Computed values

compound	symmetry	case	functional	result
Y$_5$Si$_3$C	P6$_3$/mcm, no. 193	-	GGA-PBE	energy of formation -0.66 eV/atom
TiNiAl$_2$	Pmc2$_1$, no. 26	under biaxial strain of +2% in the (100) plane	GGA-PBE	density of states within about 0.2 eV of the Fermi level 0.821 states/eV per atom; energy relative to the unstrained cell 6.923 meV/atom; mean in-plane stress, positive in tension 3.759 GPa